Relaxed structures from a DFT study of OH adsorbed on bare Au(111)

They can include metastable forms and reference structures, such as a clean host or a free molecule. Learned potentials proposed many of the starting structures, and made any amorphous part.

A slab (Au64HO), relaxed in r2SCAN+rVV10 with the first 32 atoms held:
66
Lattice="11.5975 0 0 -5.7987 10.0437 0 0 0 24" pbc="T T F"
Au 0 1.674 5
Au 2.899 1.674 5
Au 5.799 1.674 5
Au 8.698 1.674 5
Au -1.45 4.185 5
Au 1.45 4.185 5
Au 4.349 4.185 5
Au 7.248 4.185 5
Au -2.899 6.696 5
Au 0 6.696 5
Au 2.899 6.696 5
Au 5.799 6.696 5
Au -4.349 9.207 5
Au -1.45 9.207 5
Au 1.45 9.207 5
Au 4.349 9.207 5
Au 1.45 0.837 7.367
Au 4.349 0.837 7.367
Au 7.248 0.837 7.367
Au 10.148 0.837 7.367
Au 0 3.348 7.367
Au 2.899 3.348 7.367
Au 5.799 3.348 7.367
Au 8.698 3.348 7.367
Au -1.45 5.859 7.367
Au 1.45 5.859 7.367
Au 4.349 5.859 7.367
Au 7.248 5.859 7.367
Au -2.899 8.37 7.367
Au 0 8.37 7.367
Au 2.899 8.37 7.367
Au 5.799 8.37 7.367
Au 2.852 0.024 9.704
Au 5.75 0.028 9.715
Au 8.655 0.021 9.71
Au 11.552 0.032 9.721
Au 4.304 2.54 9.703
Au 7.205 2.542 9.705
Au 2.849 5.046 9.723
Au 8.654 5.048 9.716
Au 5.754 5.053 9.699
Au -1.498 7.556 9.705
Au 1.41 7.56 9.711
Au 4.314 7.553 9.701
Au 7.199 7.556 9.699
Au 1.386 2.548 9.769
Au 10.12 2.546 9.768
Au -0.044 5.03 9.767
Au -0.072 1.472 12.099
Au 2.877 1.687 12.056
Au 5.736 1.7 12.118
Au 8.599 1.686 12.054
Au 4.354 4.213 12.11
Au 7.117 4.22 12.116
Au -1.721 4.343 12.095
Au 1.59 4.35 12.099
Au 5.735 6.734 12.119
Au -2.995 6.794 12.117
Au -0.06 6.779 12.055
Au 2.871 6.795 12.103
Au -4.37 9.19 12.111
Au 4.251 9.184 12.102
Au -1.503 9.25 12.119
Au 1.365 9.257 12.111
O -0.062 3.388 13.349
H -0.053 3.386 14.314

A slab (Au64HO), relaxed in rev-vdW-DF2 with the first 32 atoms held:
66
Lattice="11.688 0 0 -5.844 10.1221 0 0 0 24.1872" pbc="T T F"
Au 0 1.687 5.039
Au 2.922 1.687 5.039
Au 5.844 1.687 5.039
Au 8.766 1.687 5.039
Au -1.461 4.218 5.039
Au 1.461 4.218 5.039
Au 4.383 4.218 5.039
Au 7.305 4.218 5.039
Au -2.922 6.748 5.039
Au 0 6.748 5.039
Au 2.922 6.748 5.039
Au 5.844 6.748 5.039
Au -4.383 9.279 5.039
Au -1.461 9.279 5.039
Au 1.461 9.279 5.039
Au 4.383 9.279 5.039
Au 1.461 0.844 7.424
Au 4.383 0.844 7.424
Au 7.304 0.844 7.424
Au 10.227 0.844 7.424
Au 0 3.374 7.424
Au 2.922 3.374 7.424
Au 5.844 3.374 7.424
Au 8.766 3.374 7.424
Au -1.461 5.905 7.424
Au 1.461 5.905 7.424
Au 4.383 5.905 7.424
Au 7.304 5.905 7.424
Au -2.922 8.435 7.424
Au 0 8.435 7.424
Au 2.922 8.435 7.424
Au 5.844 8.435 7.424
Au 2.88 0.005 9.844
Au 5.797 0.025 9.797
Au 8.724 0.031 9.774
Au 11.645 0.025 9.791
Au 1.414 2.552 9.78
Au 4.345 2.556 9.786
Au 7.272 2.55 9.777
Au 10.18 2.553 9.774
Au -0.046 5.084 9.779
Au 2.876 5.088 9.79
Au 5.803 5.081 9.786
Au 8.722 5.09 9.796
Au -1.523 7.628 9.845
Au 1.418 7.62 9.779
Au 4.341 7.621 9.78
Au 7.279 7.625 9.844
Au 2.865 1.766 12.146
Au -0.019 6.759 12.147
Au 5.747 6.759 12.146
Au 8.705 1.723 12.21
Au -0.093 1.782 12.208
Au 5.818 1.784 12.194
Au -1.479 4.198 12.202
Au 7.208 4.192 12.194
Au 1.411 4.258 12.208
Au 4.302 4.265 12.201
Au -2.991 6.54 12.191
Au 2.862 6.771 12.208
Au 1.47 9.303 12.202
Au 4.255 9.312 12.208
Au -4.654 9.435 12.19
Au -1.314 9.443 12.192
O -2.979 8.469 13.442
H -2.97 8.464 14.419

A slab (Au64HO), relaxed in vdW-DF2 with the first 32 atoms held:
66
Lattice="12.3119 0 0 -6.1559 10.6624 0 0 0 25.4784" pbc="T T F"
Au 0 1.777 5.308
Au 3.078 1.777 5.308
Au 6.156 1.777 5.308
Au 9.234 1.777 5.308
Au -1.539 4.443 5.308
Au 1.539 4.443 5.308
Au 4.617 4.443 5.308
Au 7.694 4.443 5.308
Au -3.078 7.109 5.308
Au 0 7.109 5.308
Au 3.078 7.109 5.308
Au 6.156 7.109 5.308
Au -4.617 9.774 5.308
Au -1.539 9.774 5.308
Au 1.539 9.774 5.308
Au 4.617 9.774 5.308
Au 1.539 0.889 7.821
Au 4.617 0.889 7.821
Au 7.694 0.889 7.821
Au 10.773 0.889 7.821
Au 0 3.554 7.821
Au 3.078 3.554 7.821
Au 6.156 3.554 7.821
Au 9.234 3.554 7.821
Au -1.539 6.22 7.821
Au 1.539 6.22 7.821
Au 4.617 6.22 7.821
Au 7.694 6.22 7.821
Au -3.078 8.886 7.821
Au 0 8.886 7.821
Au 3.078 8.886 7.821
Au 6.156 8.886 7.821
Au 6.089 0.001 10.32
Au 9.197 0.028 10.287
Au 12.292 0.011 10.306
Au 1.488 2.684 10.279
Au 4.589 2.682 10.294
Au 7.683 2.673 10.283
Au 10.73 2.684 10.287
Au 6.128 5.347 10.294
Au -3.111 5.389 10.319
Au -0.049 5.351 10.28
Au 3.03 5.359 10.3
Au 1.497 8.028 10.28
Au 4.575 8.031 10.279
Au -4.619 8.039 10.413
Au -1.616 8.042 10.447
Au -3.115 10.644 10.413
Au 3.012 1.893 12.763
Au 6.175 1.898 12.848
Au 7.6 4.367 12.848
Au 4.535 4.49 12.85
Au 0.046 7.082 12.778
Au 6.023 7.109 12.763
Au 9.198 1.798 12.894
Au -0.103 1.912 12.907
Au -1.51 4.413 12.891
Au 1.516 4.48 12.918
Au -3.177 6.752 12.947
Au 3.033 7.109 12.918
Au 1.58 9.762 12.891
Au 4.449 9.796 12.907
Au -5.013 10.002 12.92
Au -1.279 10.038 12.948
O -3.128 8.915 13.915
H -3.131 8.918 14.889

A slab (Au64HO), relaxed in RPBE with the first 32 atoms held:
66
Lattice="11.8724 0 0 -5.9362 10.2818 0 0 0 24.5688" pbc="T T F"
Au 0 1.714 5.119
Au 2.968 1.714 5.119
Au 5.936 1.714 5.119
Au 8.904 1.714 5.119
Au -1.484 4.284 5.119
Au 1.484 4.284 5.119
Au 4.452 4.284 5.119
Au 7.42 4.284 5.119
Au -2.968 6.855 5.119
Au 0 6.855 5.119
Au 2.968 6.855 5.119
Au 5.936 6.855 5.119
Au -4.452 9.425 5.119
Au -1.484 9.425 5.119
Au 1.484 9.425 5.119
Au 4.452 9.425 5.119
Au 1.484 0.857 7.542
Au 4.452 0.857 7.542
Au 7.42 0.857 7.542
Au 10.389 0.857 7.542
Au 0 3.427 7.542
Au 2.968 3.427 7.542
Au 5.936 3.427 7.542
Au 8.904 3.427 7.542
Au -1.484 5.998 7.542
Au 1.484 5.998 7.542
Au 4.452 5.998 7.542
Au 7.42 5.998 7.542
Au -2.968 8.568 7.542
Au 0 8.568 7.542
Au 2.968 8.568 7.542
Au 5.936 8.568 7.542
Au 8.86 0.033 9.92
Au 11.834 0.022 9.945
Au 1.434 2.592 9.927
Au 4.412 2.597 9.934
Au 7.387 2.59 9.924
Au 10.338 2.594 9.92
Au -0.05 5.165 9.925
Au 2.918 5.169 9.938
Au 5.893 5.162 9.934
Au 1.438 7.742 9.925
Au 4.407 7.743 9.927
Au 2.924 0.003 10.007
Au 5.879 0.021 9.953
Au 8.858 5.18 9.952
Au 7.396 7.749 10.007
Au -1.553 7.751 10.01
Au 2.909 1.809 12.328
Au -0.008 6.859 12.329
Au 5.824 6.859 12.328
Au -0.101 1.817 12.4
Au 5.912 1.821 12.384
Au 8.839 1.752 12.403
Au -1.498 4.261 12.393
Au 1.433 4.326 12.404
Au 4.364 4.335 12.393
Au 7.316 4.253 12.384
Au -3.045 6.617 12.403
Au 2.906 6.878 12.404
Au 1.498 9.448 12.393
Au 4.312 9.461 12.4
Au -4.753 9.598 12.399
Au -1.316 9.611 12.404
O -3.027 8.603 13.641
H -3.021 8.601 14.614
